First-principles data

Crystal & Symmetry & Case & Method & Remark & Change in the work function from the clean surface's [eV] \\
\hline
cubic nickel & Fm-3m & Ag impurity on the (111) surface, top-layer Ag_Ni substitution midway between A steps, unreconstructed (557) vicinal with 12.0 Å wide terraces, 1 Ag per 7.3 Å of step & GGA-PBEsol & converged only to about 0.04 eV & -0.05 \\
cubic copper & Fm-3m & Ru impurity on the (111) surface, Ru substituting for a mid-terrace surface Cu atom on unreconstructed vicinal (332), close-packed B-type steps (triangular microfacet), terrace width 11.7 Å, one Ru per 7.6 Å of step & GGA-PBEsol & converged only to about 0.04 eV & 0.09 \\
cubic molybdenum & Im-3m & atomic H adsorbate on the (110)-oriented surface, step-site H bonded to 2 edge plus 1 terrace Mo neighbors, non-reconstructed (5 4 -1) slab, steps ∥ [1-11], 11.5 Å terraces, 8.1 Å of step per adsorbate & GGA-PBEsol & converged only to about 0.04 eV & 0.01 \\